Computed values

[optB86b-vdW] orthorhombic InNaBr₂ (Cmcm): net magnetic moment μ = 0.00 μB/atom